crystal & space group & method & result & observed \\
\hline
ZnS & P3m1 & DFT-r2SCAN & density of states effective mass for electrons 0.20 m_0; N$_{C}$ (300 K) 2.3e+18 per cm³; ΔE to next CB 0.00 eV; m$_{h}$ 1.2 m_0; hole DOS effective mass 1.9 m_0; N$_{v}$ at 300 K 6.6e+19 per cm³ & ZnS (wurtzite, P63mc): hole mass 0.6 m_e \\
Ba$_{2}$AuAs & Fm$\bar{3}$m & r²SCAN+rVV10 & density of states effective mass for electrons 0.82 m_0; N$_{C}$ (300 K) 1.9e+19 per cm³; ΔE to next CB 0.82 eV; m$_{h}$ 0.33 m_0; hole DOS effective mass 1.6 m_0; N$_{v}$ at 300 K 5.1e+19 per cm³ & - \\
Au2F5 & P-1 & DFT-r2SCAN & density of states effective mass for electrons 2.7 m_0; N$_{C}$ (300 K) 1.1e+20 per cm³; energy separation to the next conduction band of the same spin 0.48 eV; energy of the opposite-spin conduction band minimum above the CBM 0.16 eV; m$_{h}$ 2.3 m_0; hole DOS effective mass 1.9 m_0 & - \\
ordered RuSb$_{0.5}$As$_{1.5}$ & Pm & DFT-r2SCAN & density of states effective mass for electrons 1.5 m_0; N$_{C}$ (300 K) 4.8e+19 per cm³; ΔE to next CB 0.41 eV; m$_{h}$ 0.43 m_0; hole DOS effective mass 0.89 m_0; N$_{v}$ at 300 K 2.1e+19 per cm³ & - \\
Cs$_{3}$BiO$_{3}$ & P2$_{1}$3 & r²SCAN+rVV10 & density of states effective mass for electrons 6.3 m_0; N$_{C}$ (300 K) 4e+20 per cm³; ΔE to next CB 0.00 eV; m$_{h}$ 9.9 m_0; hole DOS effective mass 15 m_0; N$_{v}$ at 300 K 1.5e+21 per cm³ & - \\
Fr2NaAmI6 & Fm-3m & r²SCAN+rVV10 & density of states effective mass for electrons 1.7 m_0; N$_{C}$ (300 K) 5.4e+19 per cm³; energy separation to the next conduction band of the same spin 3.24 eV; energy of the opposite-spin conduction band minimum above the CBM 2.84 eV; m$_{h}$ 2.1 m_0; hole DOS effective mass 3.5 m_0 & - \\
MgNb$_{2}$Rh$_{3}$Bi$_{3}$ & Cc & DFT-r2SCAN & density of states effective mass for electrons 0.79 m_0; N$_{C}$ (300 K) 1.8e+19 per cm³; ΔE to next CB 0.25 eV; m$_{h}$ 2.4 m_0; hole DOS effective mass 6.1 m_0; N$_{v}$ at 300 K 3.8e+20 per cm³ & - \\
Li$_{3}$FeV(PO$_{4}$)$_{2}$(OH)$_{2}$ & P1 & r²SCAN+U & density of states effective mass for electrons 20 m_0; N$_{C}$ (300 K) 2.2e+21 per cm³; energy separation to the next conduction band of the same spin 1.20 eV; m$_{h}$ 33 m_0; hole DOS effective mass 16 m_0; N$_{v}$ at 300 K 1.6e+21 per cm³ & - \\
K$_{4}$CePu$_{3}$O$_{12}$ & P$\bar{1}$ & DFT-r2SCAN & density of states effective mass for electrons 11 m_0; N$_{C}$ (300 K) 9.3e+20 per cm³; energy separation to the next conduction band of the same spin 0.04 eV; energy of the opposite-spin conduction band minimum above the CBM 0.33 eV; m$_{h}$ 4.7 m_0; hole DOS effective mass 2.7 m_0 & - \\
RaHoAgS$_{3}$ & C2/m & r²SCAN+rVV10 & density of states effective mass for electrons 0.50 m_0; N$_{C}$ (300 K) 9e+18 per cm³; ΔE to next CB 0.55 eV; m$_{h}$ 0.77 m_0; hole DOS effective mass 1.2 m_0; N$_{v}$ at 300 K 3.5e+19 per cm³ & - \\
Ca$_{4}$Ta$_{2}$O$_{9}$ & P$\bar{3}$c1 & DFT-r2SCAN & density of states effective mass for electrons 9.0 m_0; N$_{C}$ (300 K) 6.7e+20 per cm³; ΔE to next CB 0.00 eV; m$_{h}$ 26 m_0; hole DOS effective mass 17 m_0; N$_{v}$ at 300 K 1.7e+21 per cm³ & - \\
BaCaSn & P4/nmm & DFT-r2SCAN & density of states effective mass for electrons 0.29 m_0; N$_{C}$ (300 K) 3.8e+18 per cm³; ΔE to next CB 0.48 eV; m$_{h}$ 1.1 m_0; hole DOS effective mass 2.2 m_0; N$_{v}$ at 300 K 8.2e+19 per cm³ & - \\
Ba$_{3}$NpHf$_{2}$O$_{9}$ & P$\bar{3}$m1 & DFT-r2SCAN & density of states effective mass for electrons 17 m_0; N$_{C}$ (300 K) 1.7e+21 per cm³; energy separation to the next conduction band of the same spin 0.19 eV; m$_{h}$ 18 m_0; hole DOS effective mass 15 m_0; N$_{v}$ at 300 K 1.5e+21 per cm³ & - \\
PSI & P2$_{1}$2$_{1}$2$_{1}$ & r²SCAN+rVV10 & density of states effective mass for electrons 4.9 m_0; N$_{C}$ (300 K) 2.8e+20 per cm³; ΔE to next CB 0.00 eV; m$_{h}$ 1.6 m_0; hole DOS effective mass 3.1 m_0; N$_{v}$ at 300 K 1.4e+20 per cm³ & - \\
CsRbPdF6 & P3m1 & DFT-r2SCAN & density of states effective mass for electrons 15 m_0; N$_{C}$ (300 K) 1.5e+21 per cm³; ΔE to next CB 0.04 eV; m$_{h}$ 12 m_0; hole DOS effective mass 21 m_0; N$_{v}$ at 300 K 2.4e+21 per cm³ & - \\
RbNa$_{2}$AsS$_{4}$ & I$\bar{4}$2m & r²SCAN+rVV10 & density of states effective mass for electrons 0.78 m_0; N$_{C}$ (300 K) 1.7e+19 per cm³; ΔE to next CB 2.26 eV; m$_{h}$ 2.3 m_0; hole DOS effective mass 4.5 m_0; N$_{v}$ at 300 K 2.4e+20 per cm³ & - \\
Zn$_{3}$MnSe$_{4}$ & I$\bar{4}$2m & DFT-r2SCAN & density of states effective mass for electrons 0.19 m_0; N$_{C}$ (300 K) 2e+18 per cm³; energy separation to the next conduction band of the same spin 0.64 eV; m$_{h}$ 1.0 m_0; hole DOS effective mass 1.8 m_0; N$_{v}$ at 300 K 6.1e+19 per cm³ & - \\
Ba$_{4}$Zn$_{3}$F$_{14}$ & P$\bar{6}$2m & DFT-r2SCAN & density of states effective mass for electrons 0.59 m_0; N$_{C}$ (300 K) 1.1e+19 per cm³; ΔE to next CB 2.02 eV; m$_{h}$ 50 m_0; hole DOS effective mass 31 m_0; N$_{v}$ at 300 K 4.4e+21 per cm³ & - \\
CsBrF$_{2}$ & R$\bar{3}$m & DFT-r2SCAN & density of states effective mass for electrons 1.4 m_0; N$_{C}$ (300 K) 4.1e+19 per cm³; ΔE to next CB 2.63 eV; m$_{h}$ 7.7 m_0; hole DOS effective mass 10 m_0; N$_{v}$ at 300 K 8.4e+20 per cm³ & - \\
Pb4IF7 & Cmcm & DFT-r2SCAN & density of states effective mass for electrons 0.67 m_0; N$_{C}$ (300 K) 1.4e+19 per cm³; ΔE to next CB 0.14 eV; m$_{h}$ 1.0 m_0; hole DOS effective mass 3.5 m_0; N$_{v}$ at 300 K 1.6e+20 per cm³ & - \\
C$_{10}$H$_{10}$F$_{2}$O$_{4}$S$_{2}$ & P$\bar{1}$ & r²SCAN+rVV10 & density of states effective mass for electrons 3.9 m_0; N$_{C}$ (300 K) 2e+20 per cm³; ΔE to next CB 0.06 eV; m$_{h}$ 15 m_0; hole DOS effective mass 11 m_0; N$_{v}$ at 300 K 8.8e+20 per cm³ & - \\
Tl$_{5}$GaCl$_{8}$ & F$\bar{4}$3m & r²SCAN+rVV10 & density of states effective mass for electrons 4.4 m_0; N$_{C}$ (300 K) 2.3e+20 per cm³; ΔE to next CB 0.34 eV; m$_{h}$ 3.4 m_0; hole DOS effective mass 8.3 m_0; N$_{v}$ at 300 K 6e+20 per cm³ & - \\
Ni(OH)$_{2}$ & P$\bar{3}$m1 & r²SCAN+U+rVV10 & density of states effective mass for electrons 0.41 m_0; N$_{C}$ (300 K) 6.6e+18 per cm³; energy separation to the next conduction band of the same spin 0.82 eV; m$_{h}$ 2.8 m_0; hole DOS effective mass 6.5 m_0; N$_{v}$ at 300 K 4.1e+20 per cm³ & - \\
C14H8N6S2 & P-1 & r²SCAN+rVV10 & density of states effective mass for electrons 6.5 m_0; N$_{C}$ (300 K) 4.2e+20 per cm³; ΔE to next CB 0.03 eV; m$_{h}$ 8.6 m_0; hole DOS effective mass 7.9 m_0; N$_{v}$ at 300 K 5.5e+20 per cm³ & - \\
Rb2SrSn2Te4 & C2/m & r²SCAN+rVV10 & density of states effective mass for electrons 0.47 m_0; N$_{C}$ (300 K) 8e+18 per cm³; ΔE to next CB 0.71 eV; m$_{h}$ 0.58 m_0; hole DOS effective mass 2.3 m_0; N$_{v}$ at 300 K 8.7e+19 per cm³ & - \\
BaSmCuO2(BO3) & P4bm & DFT-r2SCAN & density of states effective mass for electrons 1.8 m_0; N$_{C}$ (300 K) 6.1e+19 per cm³; energy separation to the next conduction band of the same spin 3.49 eV; m$_{h}$ 0.58 m_0; hole DOS effective mass 2.4 m_0; N$_{v}$ at 300 K 9.2e+19 per cm³ & - \\
Er$_{2}$S$_{3}$ & Pnma & DFT-r2SCAN & density of states effective mass for electrons 0.45 m_0; N$_{C}$ (300 K) 7.6e+18 per cm³; ΔE to next CB 0.91 eV; m$_{h}$ 0.74 m_0; hole DOS effective mass 0.82 m_0; N$_{v}$ at 300 K 1.8e+19 per cm³ & - \\
Am$_{3}$O$_{4}$Br & Cmcm & DFT-r2SCAN & density of states effective mass for electrons 3.7 m_0; N$_{C}$ (300 K) 1.8e+20 per cm³; energy separation to the next conduction band of the same spin 0.00 eV; energy of the opposite-spin conduction band minimum above the CBM 1.69 eV; m$_{h}$ 12 m_0; hole DOS effective mass 12 m_0 & - \\
C$_{24}$H$_{18}$N$_{4}$ & P$\bar{1}$ & r²SCAN+rVV10 & density of states effective mass for electrons 4.0 m_0; N$_{C}$ (300 K) 2e+20 per cm³; ΔE to next CB 0.75 eV; m$_{h}$ 14 m_0; hole DOS effective mass 11 m_0; N$_{v}$ at 300 K 8.6e+20 per cm³ & - \\
Na$_{2}$CeSc$_{2}$Se$_{6}$ & C2/m & r²SCAN+rVV10 & density of states effective mass for electrons 35 m_0; N$_{C}$ (300 K) 5.3e+21 per cm³; ΔE to next CB 0.15 eV; m$_{h}$ 1.1 m_0; hole DOS effective mass 2.0 m_0; N$_{v}$ at 300 K 7.3e+19 per cm³ & - \\
KMgBe$_{2}$F$_{8}$ & P$\bar{1}$ & DFT-r2SCAN & density of states effective mass for electrons 10 m_0; N$_{C}$ (300 K) 7.9e+20 per cm³; m$_{h}$ 7.8 m_0; hole DOS effective mass 9.3 m_0; N$_{v}$ at 300 K 7.1e+20 per cm³; separation of the two highest valence bands in the VBM spin channel 0.10 eV & - \\
CsAcSeS & R3m & r²SCAN+rVV10 & density of states effective mass for electrons 1.4 m_0; N$_{C}$ (300 K) 4.1e+19 per cm³; ΔE to next CB 1.78 eV; m$_{h}$ 2.6 m_0; hole DOS effective mass 6.2 m_0; N$_{v}$ at 300 K 3.9e+20 per cm³ & - \\